Computed values

crystal	space group	case	functional	remark	binding energy to the dislocation in charge state 0 (positive = attractive) [eV]
SiC	F4̄3m	N_i at the C core of the Lomer edge dislocation, Burgers vector 1/2⟨110⟩, line along ⟨110⟩, glide plane (001), core structure: 5/7 ring, one defect per 12.3 Å of line	r2SCAN meta-GGA	this method missed its lab check in Si; may be much too strong, as the cell's other dislocations add to the shear; the core shifts or is rebuilt, so it depends on the defects' spacing; the crystal between the cell's cores is strongly sheared	3.42